First-principles data

| Compound | System | Functional | Remark | Isotropic component of the aluminum-27 hyperfine interaction [MHz] | b(²⁷Al) = (A_∥ − A_iso)/2 [MHz] |
|---|---|---|---|---|---|
| α-Al2O3 | complex formed by an yttrium dopant on an aluminum site and an aluminum vacancy (Y_{Al}–V_{Al}), charge 0, spin 1/2, about C1 symmetry, nucleus: Al with 6 O at 1.83 to 1.98 Å, 1.98 Å from the atom with the most spin | r2SCAN on HSE06 geometries | a lower, rearranged state exists; the isotropic part lacks core polarization | -12.2 | 0.72 |
| wurtzite AlN | complex formed by a boron dopant on an aluminum site and a lithium dopant on an aluminum site (B_{Al}–Li_{Al}), charge 0, spin 1, about C1 symmetry, nucleus: Al with 4 N at 1.87 to 1.96 Å, 1.96 Å from the atom with the most spin | HSE06 | the isotropic part lacks core polarization | -12.5 | 0.42 |